DD-PBE0 on HSE06 geometries predicts that a B_Si-Va_N pair in beta-silicon nitride (charge -1, spin 1/2, on the N site with 3 Si at a mean 1.73 Å, about Cs symmetry, nucleus: N with 3 Si at 1.73 to 1.74 Å, 4.49 Å from the atom with the most spin, mean of 2 alike) (remark: this charge is never the stable one) has an isotropic ¹⁴N hyperfine coupling a of 2.96 MHz, an axial ¹⁴N hyperfine coupling b (A∥ = a + 2b) of 0.19 MHz, a quadrupole coupling eQVzz/h of ¹⁴N of -2.35 MHz and a net spin on the atom (in its Voronoi cell) of 0.005 electrons.